Computed values

Q: What does AM05 give for 4H-silicon carbide (+3% isotropic strain within the (0001) plane)?
A: The calculated Eg (direct) is 3.119 eV.
Experiment gives unstrained SiC (cubic, F-43m) a smallest direct gap of 6.0 eV (300 K).

Q: What does LDA give for KLiNb2O6 in R32 (at 16 GPa)?
A: The calculated Eg (direct) is 2.078 eV.

Q: What does LDA give for CdBe₃Te₄ in Cm?
A: The calculated Eg (direct) is 1.748 eV.

Task: estimate the HSE result for Cd2STe in P-4m2.
Answer: calculated Eg (direct) 1.429 eV